First-principles data

crystal	system	method	E_form [eV]
anti-Th3P4-type Yb₄As₃	neutral N at an interstitial site, 28-atom supercell, As-rich conditions	PET-OMat-S (machine-learned potential)	-0.61